DFT results

| Compound | System | Theory | Remark | Result |
|---|---|---|---|---|
| α-In2Se3-structured bilayer In2S3 with cation coordination 6-4-4-6 and site sequence AcBbA BcCaB from bottom to top | stacking notation starts at the bottom, capitals mark anions | rev-vdW-DF2 | not checked against measurements; a layer's own planes slip at some shifts, so it may keep its form only by symmetry | theoretical E_gap 0.9 eV |
| HfO2 (Pca2₁) | (011) film, -2% biaxial strain, homogeneous switching with exchange of the polar and spacer layers | HSE06 on r²SCAN+rVV10 geometries | - | theoretical E_gap (at the transition state) 6.4 eV |
| tetragonal (P42/nmc) ZrO2 with Ge on 12.5% of the cation sites, with the dopants filling adjacent cation planes in turn, normal to the polar phase's a axis | stress-free, Zr28Ge4O64 cell | HSE06 | not checked against measurements; the tetragonal cell is distorted, and is tetragonal only on average | theoretical E_gap (counting any defect levels) 5.6 eV |
| wurtzite ZnO with Ca on 50% of the cation sites | stress-free, one quasi-random Zn24Ca24O48 cell, lowest unconstrained path found for polarization reversal in 48 formula units | HSE06 on r²SCAN+rVV10 geometries | - | theoretical E_gap (at the transition state) 3.5 eV |
| rock salt AlN with compensating vacancies on 4.17% of the cation sites and compensating vacancies on 4.17% of the N sites | stress-free, Al46N46 cell | LDA | the same calculation in HSE06 missed its lab check | theoretical E_gap (counting any defect levels) 1.3 eV |
| Lu-doped antipolar orthorhombic Pbca ZrO2 with 18.8% Lu on the cation sites and 4.69% charge-compensating O vacancies on the O sites | stress-free, Zr26Lu6O61 SQS supercell, one configuration | PBEsol | not checked against measurements; a more distorted form of the stress-free antipolar phase is lower | theoretical E_gap (counting any defect levels) 3.6 eV |
| polar orthorhombic (Pca21) HfO2 with Sr on 3.12% of the cation sites and compensating vacancies on 1.56% of the O sites | (111) film at +1% biaxial strain, one quasi-random Hf31SrO63 cell, uniform polarization reversal with oxygen crossing the cation planes, through Pbcm | HSE06 on r²SCAN+rVV10 geometries | - | theoretical E_gap (at the transition state) 5.0 eV |
| a (001) superlattice of perovskite SrTiO3 and SrHfO3 | 1 and 1 cation planes in turn, stress-free, space group Pc | DD-PBE0 on r²SCAN+rVV10 geometries | not checked against measurements; its symmetry isn't settled | theoretical E_gap 4.3 eV |
| B-doped monoclinic ZrO2 (P21/c) with B on 6.25% of cation sites and charge-compensating vacancies on 1.56% of O sites | stress-free, Zr30B2O63 SQS supercell, one configuration | HSE06 | not checked against measurements | theoretical E_gap (counting any defect levels) 5.3 eV |
| Hf0.5Zr0.5O2 in the tetragonal P42/nmc structure with Mg replacing 3.12% of the cations, charge-balanced by vacancies on 1.56% of the O sites | stress-free, Zr16Hf15MgO63 SQS supercell, one configuration | HSE06 | not checked against measurements | theoretical E_gap (counting any defect levels) 5.8 eV |
| the 180° domain wall on (11-20) in wurtzite SiC | the armchair inversion boundary, at +2% biaxial strain across the polar axis | r²SCAN+rVV10 | not checked against measurements; small changes of the gap are unreliable | theoretical E_gap (of a single domain, on the supercell's k-mesh) 2.7 eV; theoretical E_gap (with the walls, on the supercell's k-mesh) 2.7 eV; VBM energy measured from the VBM of a single domain 0.11 eV; conduction band edge relative to a single domain's 0.09 eV |
| Pca2₁ ZrO2 with 6.25% Si on the cation sites | (111) film, 0% epitaxial strain, one Zr30Si2O64 SQS supercell | HSE06 on r²SCAN+rVV10 geometries | not checked against measurements | theoretical E_gap (counting any defect levels) 5.4 eV |
| anatase TiO2 co-doped with 1 In substituting for Ti and 1 interstitial H per 8 formula units | lowest-energy configuration in the search, zero-stress geometry, symmetry Cm | DD-PBE0 on r²SCAN+rVV10 geometries | not checked against measurements | theoretical E_gap 3.6 eV |
| Gd/Nb co-substituted Pca2₁ Hf0.5Zr0.5O2 (Gd on 12.5% of cation sites, Nb on 12.5% of cation sites) | zero stress, one Hf12Zr12Gd4Nb4O64 SQS supercell, best unconstrained minimum-energy path found for switching 32 f.u. | HSE06 on r²SCAN+rVV10 geometries | 4f levels left out | theoretical E_gap (at the transition state) 4.8 eV |
| wurtzite Al0.75Sc0.25N with 16.7% Ga on the cation sublattice | (0001) layer under equibiaxial strain of +3%, one Al28Sc12Ga8N48 special quasi-random cell, domain-wall-free polarity inversion through the h-BN-like layered structure | HSE06 on r²SCAN+rVV10 geometries | - | theoretical E_gap (at the transition state) 3.0 eV |
| SrTiO3 in its perovskite form | (110) film at -3% biaxial strain, space group Imm2 | DD-PBE0 on r²SCAN+rVV10 geometries | not checked against measurements | theoretical E_gap 3.4 eV |
| the 180° domain wall on (21-30) in wurtzite ZnO | an IDB* with a kink every 2½ cells, whose step moves those kinks, at -3% biaxial strain across the polar axis | r²SCAN+rVV10 | not checked against measurements; small changes of the gap are unreliable | theoretical E_gap (of a single domain, on the supercell's k-mesh) 1.2 eV; theoretical E_gap (with the walls, on the supercell's k-mesh) 1.2 eV; VBM energy measured from the VBM of a single domain 0.05 eV; conduction band edge relative to a single domain's 0.04 eV |
| Hf0.5Zr0.5O2 in the monoclinic P21/c phase | in-plane cell vectors of the polar phase's (101) plane scaled by +2% biaxial strain, own orientation of lowest energy, one special quasi-random Hf16Zr16O64 cell | HSE06 on r²SCAN+rVV10 geometries | not checked against measurements | theoretical E_gap 5.8 eV |
| parallel-stacked bilayer MoSe2 in AbA BcB registry | P = 8 GPa along the layer normal, ABC notation starting at the bottom, uppercase for anion sites | HSE06 on r²SCAN+rVV10 geometries | not checked against measurements | theoretical E_gap 1.0 eV |
| Lu/Ta co-substituted Pca2₁ Hf0.5Zr0.5O2 (Lu on 12.5% of cation sites, Ta on 12.5% of cation sites) | zero stress, one Hf12Zr12Lu4Ta4O64 SQS supercell, best unconstrained minimum-energy path found for switching 32 f.u. | HSE06 on r²SCAN+rVV10 geometries | - | theoretical E_gap (at the transition state) 5.4 eV |
| polar orthorhombic (Pca21) ZrO2 with uncompensated vacancies on 1.56% of the O sites | (001) film at 0% biaxial strain, Zr32O63 cell | HSE06 on r²SCAN+rVV10 geometries | not checked against measurements | theoretical E_gap (counting any defect levels) 2.3 eV |
| Ca-doped wurtzite Al0.67Sc0.33N with 12.5% cation substitution and compensating N vacancies on 4.17% of N sites | stress-free, Al26Sc16Ca6N46 SQS supercell, one configuration | HSE06 on r²SCAN+rVV10 geometries | this method missed its lab check | theoretical E_gap (counting any defect levels) 2.7 eV |
| a bilayer of H-WSTe (S-W-Te from the bottom) on MoSe2 in AbA CaC stacking | sites lettered from the bottom, anions in capitals, strained to a common lattice | HSE06 on r²SCAN+rVV10 geometries | not checked against measurements | theoretical E_gap 1.1 eV |
| CaZrO3 in its perovskite form | (110) epilayer with 0% biaxial strain, sp. gr. P-1 | HSE06 on r²SCAN+rVV10 geometries | not checked against measurements | theoretical E_gap 5.6 eV |